Simulation summary

Compound; System; Theory; Remark; Result
bare Al(111); "surface Al atom (bonded to 9 Al, and to Co of the adsorbate; 0.2 Å above the adsorbate-free surface's top heavy atom; one of 3 alike) beside intact adsorbed CoCp(CO)2, coverage 0.91 per nm²"; RPBE ΔSCF on r²SCAN+rVV10 geometries; "its lab check passed, but had no case like this; partly dissociated, with a bond stretched by over 18%"; "core-level Al 2p3/2 binding energy (from the Fermi level, calibrated to one measured line) 72.65 eV; core-level Al 2p3/2 binding-energy shift (relative to the substrate's own line) 0.01 eV"
bare a-Al2O3 surface; "surface Al atom (bonded to 5 O; 3.0 Å below the adsorbate-free surface's top heavy atom) beside reacted ZnEt2 (split into C2H5Zn (on O) and C2H5 (on Al)), surface coverage 0.90 nm⁻²"; r²SCAN ΔSCF on r²SCAN+rVV10 geometries; "its lab check passed, but had no case like this; one small patch, and a learned potential made the glass; its calibration, in a metal, may not carry over; other products may be lower"; core-level Al 2p3/2 binding energy (from the vacuum level of the adsorbate-free surface, calibrated to one measured line) 80.03 eV
AlN(0001) with 3/4 ML of F (1 ML = one per top-layer Al atom); "surface Al atom (bonded to 3 N, and to Cl of the adsorbate; 1.8 Å below the adsorbate-free surface's top heavy atom) beside intact adsorbed SiMe3Cl, surface coverage 1.00 nm⁻²"; HSE06 ΔSCF on r²SCAN+rVV10 geometries; "its lab check passed, but had no case like this; the slab has an unscreened polarization field; the slab's own field lowers the top's lines by roughly 0.55 eV against the substrate's; its calibration, in a metal, may not carry over; at best metastable, as a reacted form is lower; a bond of the surface opens"; core-level Al 2p3/2 binding energy (from the vacuum level of the adsorbate-free surface, calibrated to one measured line) 80.54 eV